Simulation summary

Formula  Space group  Case  Theory  Calculated band gap [eV]
Zr2N2O  P21/m  +3% biaxial strain in the (001) plane  PBE0@PBE  3.00
Ga2AlP3  Imm2  +6.75% shear strain between [001] and [100]  LDA  0.97
ordered PbZr0.5Ti0.5O3  Pmm2  -1.5% biaxial strain in the (001) plane  rev-vdW-DF2  2.29
PbZrCO  P3m1  -  LDA  0.26